Computed values

According to transition-state theory with Eckart tunneling on r2SCAN-D4//ωB97X-D3(BJ), the gas-phase ligand exchange MoH3Cl2 + SiH4 → MoH4Cl + SiH3Cl (remark: not checked against measurements; a lower saddle may exist) has a decadic logarithm of the reaction rate constant in cm³ per molecule per second at 100 °C in the high-pressure limit of -22.6, a decadic logarithm of the reaction rate constant in cm³ per molecule per second at 200 °C in the high-pressure limit of -20.6, a decadic logarithm of the reaction rate constant in cm³ per molecule per second at 300 °C in the high-pressure limit of -19.3 and a decadic logarithm of the reaction rate constant in cm³ per molecule per second at 400 °C in the high-pressure limit of -18.3.

According to DFT-HSE06, a Hf_Al-Hf_Al pair in 2H-aluminium nitride (charge 0, spin 1, about Cs symmetry, nucleus: Al with 4 N at 1.88 to 1.89 Å, 3.27 Å from the atom with the most spin, mean of 2 alike) (remark: the ground state is unsure; the isotropic part lacks core polarization) has a ²⁷Al isotropic hyperfine coupling constant of 10.4 MHz and an axial part b of the aluminum-27 hyperfine interaction (A∥ = A_iso + 2b) of 0.76 MHz.

According to DFT-r2SCAN, an In atom (bonded to 5 O; 3.48 Å from the defect) at an O vacancy (charge 0; the missing O was bonded to 1 In and 2 Ga; nearest metals In at 1.5 Å, Ga at 1.6 Å, Ga at 2.4 Å, Zn at 2.7 Å and In at 3.4 Å) in amorphous InGaZnO_x (In/Ga/Zn molar ratio 3/1/1) (remark: such values missed their lab check, which had only other elements; a learned potential made the glass) has a ¹¹⁵In quadrupolar coupling constant C_Q of -234 MHz and an EFG asymmetry parameter η of 0.63.

According to r2SCAN on r2SCAN+rVV10 geometries, a Si atom (bonded to 2 H, and to 2 Ni and Si of the surface) of intact adsorbed SiH2 on bare NiSi(010), in the setting Pnma, whose b is the shortest axis (coverage 0.89 per nm²) (remark: the thin slab distorts; the surface is metastable, as it has a lower form; at best metastable, as a reacted form is lower; a bond of the surface opens) has a Bader atomic charge q(Si) in the electronic ground state of 1.35 e, a Si Bader charge (core-hole state, incl. hole charge) of 0.13 e and an adsorbate Bader electron gain in the core-hole state (overstates charge transfer) of 1.60.

According to r2SCAN+rVV10, a t-Hf0.5Zr0.5O2 (100) slab in vacuum (P42/nmc, 8 cation layers) (clean slab, Hf and Zr on alternating planes, indexed to a 3.6 × 3.6 × 5.2 Å bulk cell) (remark: this method missed its lab check; it may have no barrier to the lower form; only metastable) has a Δd_1,2/d_bulk (cation layers counted from the surface, average of both surfaces) of -15.4 %, a Δd_2,3/d_bulk (cation layers counted from the surface, average of both surfaces) of 8.8 %, a Δd_3,4/d_bulk (cation layers counted from the surface, average of both surfaces) of -2.6 % and a Δd_4,5/d_bulk (cation layers counted from the surface, average of both surfaces) of 2.3 %.

At the DFT-r2SCAN level, heavily phosphorus-doped In2O3 (Ia-3) with 6.25% indium-site substitution (1.9×10²¹ cm⁻³) (periodic neutral doping, 6 O neighbour shell, cell fixed at the r2SCAN lattice of the undoped host, site symmetry 2) (remark: not checked against measurements; the host is distorted throughout the cell) shows a dopant lattice expansion coefficient β = (Δa/a)/N of 1.89 Å3 and a calculated ΔE_g from dopant-induced strain only of -0.061 eV.

According to ωB97M-V//ωB97X-D3(BJ), the gas-phase protolysis Rh(acac)(cod) + (CH3)3CNH2 → Rh((CH3)3CNH)(cod) + Hacac (Hacac: acetylacetone (enol), acac: acetylacetonate, cod: 1,5-cyclooctadiene) (remark: this method missed its lab check on transition metals' reaction enthalpies) has an enthalpy of reaction at 298 K of 156.1 kJ/mol, a molar Gibbs energy change on reaction at 100 °C and a pressure of 1 bar of 151.3 kJ/mol, a molar Gibbs energy change on reaction at 200 °C and a pressure of 1 bar of 150.2 kJ/mol, a molar Gibbs energy change on reaction at 300 °C and a pressure of 1 bar of 149.2 kJ/mol and a molar Gibbs energy change on reaction at 400 °C and a pressure of 1 bar of 148.2 kJ/mol.

According to r2SCAN+rVV10, a 5-atom Ir cluster on bare monoclinic WO3(001) (lowest form found, unreacted with the surface) (remark: this method missed its lab check; an atom lies within the surface) has a cluster binding energy per atom vs. separated adatoms on the surface (positive = bound) of 1.29 eV and an energy cost of splitting off one atom as an isolated adatom of 1.65 eV.